Simulation summary

- trigonal GePb$_8$C$_3$ [P3m1], biaxial ε$_∥$ = +1%, (0001) plane: rev-vdW-DF2 DOS near E$_F$ (about ±0.4 eV) 0.429 states/eV per atom, energy difference ΔE with respect to the unstrained lattice 1.255 meV/atom, mean biaxial stress (tension positive) 0.913 GPa
- Nb4InGaC2 [P-6m2]: r2SCAN computed band gap 0.00 eV
- tetragonal YMnCuAs$_2$ [I-4m2], lattice parameters set to YMnCuP$_2$ values: MS1 computed band gap 0.00 eV
- Mn3NbZn8 [P3m1], at 5 GPa: PBEsol magnetic moment per atom 0.62 Bohr magnetons per atom
- orthorhombic AgTiSnS$_4$ [Imma], uniaxially strained by +2% along [001]: PBEsol volume per atom 20.7 Å^3/atom
- trigonal Hg$_5$Se$_4$Te [P3m1], uniaxially strained by -1% along [0001]: BEEF-vdW volume per atom 33.1 Å^3/atom
- cubic RuZn$_7$ [Fm-3m]: r2SCAN unit-cell edge length a 7.607 Å, theoretical density 8.429 g/cm3, mean nearest-neighbor separation 2.690 Å, shortest center-to-vertex distance in the Ru coordination polyhedron 2.690 Å, longest center-to-vertex distance in the Ru coordination polyhedron 2.690 Å
- Mg2HgZnS4 [P3m1]: PBEsol electron band mass 0.17 m_e